DFT results

Q: What does PBEsol on rescaled r2SCAN geometries give for interstitial I in Mo (space group Im-3m) (under 1 bar each of HI and H2, if no compound forms) (remark: not checked against measurements; the small cell strains the interstitial, raising its energy)?
A: The log10 of the solubility in I atoms per host atom (100 °C) is -145.6, the log10 of the solubility in I atoms per host atom (400 °C) is -82.8 and the log10 of the solubility in I atoms per host atom (800 °C) is -53.6.

Task: estimate the r2SCAN+rVV10 on rescaled r2SCAN geometries result for an I interstitial defect (I_i) in RuAl (space group Pm-3m) (I_Al plus the kicked-out Al atom, p_I2 = 1 bar, competing compounds not considered) (remark: not checked against measurements; the lowest interstitial has a host atom off its site, which may take a high barrier to reach; the small cell strains the interstitial, raising its energy).
Answer: log10 of the solubility in I atoms per host atom (100 °C) -114.9, log10 of the solubility in I atoms per host atom (400 °C) -65.5 and log10 of the solubility in I atoms per host atom (800 °C) -42.5